Compound & Space group & System & Theory & Result \\
\hline
Ga5N2PAs2 & R3m & - & PET-OMat-S (machine-learned potential) & bulk modulus 80 GPa \\
Zr3SnO8 & Immm & - & DFT-HSE06 & mean distance from Zr to its 6 nearest neighbours 2.099 Å \\
zinc telluride & No. 216 & Pt_Zn defect, 1-in-16 replacement & SevenNet-l3i5 (machine-learned potential) & substitution energy 1.26 eV \\
Ag3As2O8 & No. 2 & neutral V_O defect (site 1 of 4), 26 atoms per supercell & DFT-HSE06 & density of states within about 0.4 eV of the Fermi level 0.209 states/eV per atom \\
Pb5Sn2S5Se2 & Cm & neutral S vacancy (site 5 of 5), 42-atom cell, from the pure elements & DFT-HSE06 & formation energy 2.05 eV \\
W11NbTa4 & No. 115 & neutral V_Ta defect (next to 8 W), 32 atoms per supercell & SG4 & density of states within about 0.4 eV of the Fermi level 0.590 states/eV per atom \\
Ni15FeMn4 & No. 123 & - & PBEsol+DMFT & largest lasting moment of a d shell in the paramagnet 3.382 μB; largest instantaneous moment of a d shell 3.577 μB \\
Mo6Ta & No. 148 & - & r²SCAN+SOC & density of states within about 0.2 eV of the Fermi level 0.480 states/eV per atom \\